Calculated properties

Q: What does r2SCAN shifted to the HSE06 gap give for monoclinic lithium scandium plutonium sulfide (Li3Sc2PuS6) [C2/m]?
A: The computed absorption onset relative to the band gap is 0.20 eV, the threshold energy for direct absorption of 10 per micrometer is 3.05 eV, the direct absorption coefficient at 589 nm is 0.00 per μm and the ideal PCE at 0.5 μm absorber thickness (direct transitions only) is 14.0 %.

Q: What does r2SCAN meta-GGA give for hexagonal intermetallic MnPd5Sn3 [P63/mcm]?
A: The Mn-projected spin moment magnitude from a calculation with spin-orbit coupling is 4.04 Bohr magnetons and the net spin magnetic moment including spin–orbit interaction is 4.02 μB per formula unit.

Q: What does r2SCAN meta-GGA give for trigonal Hf3ZrC2Se2 [P3m1]?
A: The avg. Bader charge (Hf) is 1.82 e, the avg. Bader charge (Zr) is 1.73 e, the avg. Bader charge (C) is -2.27 e and the avg. Bader charge (Se) is -1.32 e.

Q: What does r2SCAN meta-GGA give for cubic titanium nickel boride (Ti2Ni21B6) [Fm-3m] (remark: metallic, and in good metals electrons carry most of the heat)?
A: The bulk-to-shear modulus ratio is 2.45, the speed of sound (longitudinal) is 6.82 km s⁻¹, the transverse acoustic velocity is 3.51 km s⁻¹, the mean acoustic wave velocity is 3.93 km s⁻¹, the Debye characteristic temperature is 549 K and the κL,min is 1.7 W/(m·K).